compound  system  functional  r(Zr–O_leaving) [angstrom]  magnitude of the imaginary frequency ν‡ [cm-1]
TS2 (Zr–O bond cleavage, ZrO₂ model cluster Zr(OH)F₂-OZr(OH)₃, aqueous HF + H₃O⁺ etchant)  3 further explicit waters, etchant at 1 mol/L, its parts already together, a path on which the metal first binds the new group; at this point: 2 H transfers  B3LYP-D4/C-PCM  2.106  395